crystal & case & theory & remark & Bader charge of Mo (ground state) [e] & Bader charge of Mo (with the core hole, counting its charge) [e] \\
\hline
uncovered (110) face of molybdenum & surface Mo atom (bonded to H and 10 Mo, and to C of the adsorbate; 0.1 Å above the adsorbate-free surface's top heavy atom; one of 2 alike) beside reacted C2H4 (split into C2H2 (on Mo) and 2 × H (on Mo)), adsorbate coverage of 0.89 per nm² & r2SCAN on r2SCAN+rVV10 geometries & other products may be lower & 0.38 & -0.07 \\